| crystal | case | theory | remark | energy of formation from Co(s), CH4(g), NH3(g), HCl(g) and H2(g) [eV] |
|---|---|---|---|---|
| Co(tmeda)(CH3)Cl adsorbed on Al/Co-terminated CoAl(110) | tmeda: tetramethylethylenediamine | rev-vdW-DF2 | this method missed its lab check; some starts fell apart, so it may be short-lived | 4.61 |